Computed values

## Ge0.28Si0.24Se0.38S0.1 glass
DFT (r2SCAN) results
remark: a learned potential made the glass
static k value: 11.3

## Sn0.49Zn0.39Zr0.12O1.61 glass
DFT (r2SCAN) results
remark: a learned potential made the glass
static k value: 15.9

## Zr0.8Hf0.12Ta0.08O2.04 glass
DFT (r2SCAN) results
remark: a learned potential made the glass
static k value: 23.3

## Si0.47Al0.25Zn0.16La0.12O1.66 glass
DFT (r2SCAN) results
remark: a learned potential made the glass
static k value: 8.19

## amorphous Mg$_{19}$Al$_{14.7}$B$_6$Si$_{3.4}$O$_{56.9}$
DFT (r2SCAN) results
remark: a learned potential made the glass
static k value: 8.22

## Hf0.52Si0.37Ta0.11O2.06 glass
DFT (r2SCAN) results
remark: a learned potential made the glass
static k value: 11.5

## Ta0.45La0.37Hf0.18O2.04 glass
DFT (r2SCAN) results
remark: a learned potential made the glass
static k value: 21.5

## Ti0.51Nb0.49O2.24 glass
DFT (r2SCAN) results
remark: a learned potential made the glass
static k value: 26.9

## silicon aluminum calcium oxynitride glass (Al/(Si+Al+Ca) = 0.27, Ca/(Si+Al+Ca) = 0.09, N/(N+O) = 0.23)
DFT (r2SCAN) results
remark: a learned potential made the glass
static k value: 7.09

## In0.5Zn0.3Ga0.2Ox glass
DFT (r2SCAN) results
remark: a learned potential made the glass
static k value: 15.1

## amorphous Sn36In32Zn24W8 oxide
DFT (r2SCAN) results
remark: a learned potential made the glass
static k value: 16.4

## Ge0.41As0.2Te0.39 glass
DFT (r2SCAN) results
remark: a learned potential made the glass
static k value: 24.0